formula  space group  theory  shear modulus [GPa]  Young's modulus [GPa]  Poisson ratio  density [g/cm³]  hydrostatic bulk modulus [GPa]  universal anisotropy index  experimental value
tetragonal Ta3Ge  #82  r2SCAN  77.4  207  0.34  14.8  211  0.58  density = 14.83 g/cm³ (Fe3P type, X-ray density, X-ray powder diffraction)
hexagonal Mo5N6  #193  r2SCAN  220  538  0.22  8.17  323  0.09  -
rhombohedral ZnPdIr2Sc4  #166  r2SCAN  49.5  133  0.34  8.86  138  0.40  -
orthorhombic Fe2OF3  #38  r2SCAN+U  46.8  126  0.34  4.40  133  1.6  -
ZrNiPdZn  F-43m  r2SCAN  29.1  82.3  0.41  8.81  157  0.91  -
Ca2MnVO7  Cm  r2SCAN+U  30.6  81.3  0.33  3.10  77.5  1.6  -
tetragonal Co3Ti5  #123  r2SCAN  80.0  202  0.26  6.09  143  0.11  -
hexagonal SnCu2La2Ge  #187  r2SCAN  43.0  109  0.26  6.98  74.3  0.27  -
monoclinic GeO2  #5  r2SCAN  18.2  45.1  0.24  3.58  28.0  0.93  GeO2 (amorphous): Poisson's ratio = 0.192, density = 3.655 g/cm³ (initial bulk density of shock-wave sample); GeO2 (amorphous, vitreous): Young's modulus = 45 GPa (77 K); GeO2 (rutile structure, P42/mnm): shear modulus = 150.8 GPa (298 K, isotropic average), bulk modulus = 257.6 GPa (298 K, adiabatic)
SrCaGa2Sn2  P63/mmc  r2SCAN  33.0  79.7  0.21  5.19  44.0  0.24  -
orthorhombic Al3Cu2NiTiHf2  #38  r2SCAN  81.1  205  0.26  8.07  145  0.69  -
tetragonal SnIn4Rh5  #123  r2SCAN  56.9  153  0.35  11  169  0.78  -
tetragonal PtPdNiMo  #99  r2SCAN  92.7  246  0.33  13.5  236  0.64  -
orthorhombic EuP6N12H4  #42  r2SCAN  66.3  164  0.23  3.45  101  0.37  -
rhombohedral Zn16MgLa2  #160  r2SCAN  57.0  139  0.22  7.11  83.7  0.04  -
tetragonal AuSc3O  #127  r2SCAN  77.3  192  0.24  6.98  126  0.04  -